compound, symmetry, system, theory, remark, result
Sc6Ni2PdZn3, Cmmm, -, DFT-PBEsol, -, electronic density of states near the Fermi level (within about 0.4 eV) 0.721 states/eV per atom; modulus of rigidity (Hill average) 45.52 GPa; Hill-averaged Young's modulus 118.4 GPa; maximum zone-centre phonon frequency ω_max of the modelled cell 257.9 cm^-1; ΔH_mix relative to Sc2PdZn (P4/mmm) and Sc2NiZn (P4/mmm) 6.952 meV/atom; ν_VRH 0.301
PdAuIn4, P4/mmm, -, DFT (LDA), -, electronic density of states near the Fermi level (within about 0.2 eV) 0.349 states/eV per atom
TaVAl2, P4/mmm, -, DFT (LDA), -, cell volume per atom 14.8 Å³/atom
ordered Ta0.5Nb0.5Mo4, Cmmm, (001) plane strained biaxially by -1%, DFT-HSE06, -, cell volume per atom 15.7 Å³/atom
Zr2PbGeS6Se2, Cm, -, rVV10, -, bulk modulus B_0 27 GPa
LiTiRhPb, F-43m, -0.5% [001] uniaxial strain, DFT-PBEsol, -, "E_strain 0.106 meV/atom; σ (uniaxial, tension positive) -0.434 GPa"
Sc4In2AsTe, Cmmm, -, DFT-PBEsol, -, density 5.443 g cm⁻³; mean distance to the closest neighbouring atom 2.793 Å; a 8.542 Å; lattice constant b 11.45 Å; c-axis length 3.817 Å; mean In-site bond distance (CN = 6) 2.868 Å
GeSi3C6, Cm, at 10 GPa, GFN1-xTB (tight binding), doubtful: it relaxed to a cell whose proportions differ from the given one's by over 8%, calculated bandgap energy 0.00 eV
Zn4CuSi, P4/mmm, -, AM05, -, electronic density of states near the Fermi level (within about 0.2 eV) 0.260 states/eV per atom
LaYFe2Ge2Si4, Amm2, -, DFT-PBEsol, -, cell volume per atom 16.5 Å³/atom
HfZr2TiO8, Pm, -, DFT-r2SCAN, -, shortest O–X distance (X in the first shell) 1.799 Å; longest O bond length in the first coordination shell 2.172 Å
LaNiSb2, P4/nmm, (110) plane strained biaxially by -0.5%, DFT-PBEsol, -, cell volume per atom 23.5 Å³/atom
YTiNb2Ge2, P4mm, -, DFT-HSE06, -, electronic density of states near the Fermi level (within about 0.2 eV) 0.580 states/eV per atom
TiRuFeGe, F-43m, +1.5% uniaxial strain along [001], DFT-PBEsol, without LO-TO splitting, maximum zone-center phonon frequency (no LO-TO splitting) 271 cm^-1
Pb4SiGe3, P3m1, -, DFT-PBEsol, -, formation energy per atom 0.33 eV atom⁻¹
Ag2AsGaO4, P-3m1, using the Ag2InGaO4 cell parameters, DFT-PBEsol, -, calculated bandgap energy 0.36 eV
WPtCd, P4/nmm, (001) plane strained biaxially by +3%, DFT-r2SCAN, -, out-of-plane strain normal to (001) -2.934 %
Hf2Mo2SSe5Te2, Pm, -, r²SCAN+SOC, -, electronic density of states near the Fermi level (within about 0.4 eV) 0.530 states/eV per atom
ReAlPb, I4mm, -, DFT-r2SCAN, -, formation energy per atom 0.35 eV atom⁻¹
Ni4BP, P4/mmm, -, DFT-r2SCAN, -, intrinsic resistivity at 300 K 9.9 μΩ·cm
CaMg5Se6, C2/m, (100) plane strained biaxially by -0.5%, SevenNet-l3i5+D3(BJ) (machine-learned potential), -, E_strain 0.386 meV/atom; mean biaxial stress (tension positive) -0.602 GPa
CdGeO3, R-3, using the ZnGeO3 cell parameters, DFT-r2SCAN, -, mean distance to the closest neighbouring atom 1.877 Å; mean Cd-site bond distance (CN = 3) 2.091 Å
V4IrAu, P4/mmm, -, DFT-HSE06, -, cell volume per atom 13.9 Å³/atom
IrRhZnGa, F-43m, (110) plane strained biaxially by -3%, optB86b-vdW, -, cell volume per atom 13.2 Å³/atom